{"formula": "layered LiFeO2", "xc": "harmonic phonons (r²SCAN+U, with PBEsol+U's Born charges)", "lowest optical phonon at Γ (negative if imaginary) by r2SCAN+U [cm⁻¹]": 214, "highest phonon at Γ without the LO shift by r2SCAN+U [cm⁻¹]": 564, "lowest phonon among the waves that double the cell (negative if imaginary) by r2SCAN+U [cm⁻¹]": 81, "most imaginary phonon (negative, or 0 if there is none) by r2SCAN+U [cm⁻¹]": 0, "top of the phonon spectrum by r2SCAN+U [cm⁻¹]": 632, "mean phonon frequency by r2SCAN+U [cm⁻¹]": 354}
{"formula": "NiCoO2", "sg": "R-3m", "xc": "harmonic phonons (r²SCAN+U, with PBEsol+U's Born charges)", "lowest optical phonon at Γ (negative if imaginary) by r2SCAN+U [cm⁻¹]": 198, "highest phonon at Γ without the LO shift by r2SCAN+U [cm⁻¹]": 541, "lowest phonon among the waves that double the cell (negative if imaginary) by r2SCAN+U [cm⁻¹]": 123, "most imaginary phonon (negative, or 0 if there is none) by r2SCAN+U [cm⁻¹]": 0, "top of the phonon spectrum by r2SCAN+U [cm⁻¹]": 559, "mean phonon frequency by r2SCAN+U [cm⁻¹]": 311}